Simulation summary

formula  space group  functional  stiffness matrix element C13 [GPa]  stiffness matrix element C33 [GPa]  stiffness matrix element C44 [GPa]  Poisson's ratio ν_H in the Hill approximation  longitudinal acoustic velocity (polycrystalline average) [km/s]  aggregate shear-wave velocity V_S [km/s]
NiCuAl2  P4/mmm  DFT-HSE06  123.4  198.3  115.3  0.295  6.397  3.451